Calculated properties

TaSbRh₆ [P4/mmm, #123] (-3.6% uniaxial strain along [110]) was studied in HSE06, where its density of states within about 0.2 eV of the Fermi energy equals 0.412 states/eV per atom, its energy relative to the unstrained structure equals 26.28 meV per atom and its axial stress under uniaxial loading (tensile positive) equals -16.94 GPa.
Within SCAN, AgAuSn [F4̄3m, #216] is found to have a density of states within about 0.2 eV of the Fermi energy of 0.357 states/eV per atom and a mean Fermi speed of 11.54 10⁵ m/s.